According to CHGNet 0.3.0 (machine-learned potential), Ti6SeO5 [P-62m] (+1% biaxial strain in the (10-10) plane) has a minimum optical phonon frequency ω_min at the Γ point (imaginary modes negative) of 106.9 cm^-1.

At the LDA level, PS2 [C2/m, monoclinic] shows a minimum optical phonon frequency ω_min at the Γ point (imaginary modes negative) of -109.8 cm^-1.